DFT results

| Compound | Case | Functional | Remark | ΔE_seg vs. mid-slab site (< 0 if segregation is favored) [eV per Al] |
|---|---|---|---|---|
| isolated slab with 6 metal-atom layers built from bulk P21/c HfO2 in the (-111) orientation | 2×1 cell, bare, doped with 2 Al for Hf and 1 O vacancy per 87 Å² cell, dopants in the outermost cation layer | PBEsol on r2SCAN+rVV10 geometries | the same calculation in r2SCAN+rVV10 missed its lab check | -0.872 |
| isolated slab with 6 metal-atom layers built from bulk P21/c ZrO2 in the (-111) orientation | 2 substitutional Al (surface-layer Zr site) and 1 V_O per 44 Å² supercell, clean slab | one-shot HSE06 on r2SCAN+rVV10 orbitals and geometries | the same calculation in r2SCAN+rVV10 missed its lab check; the doped film is only metastable with the dopants in the middle | -0.561 |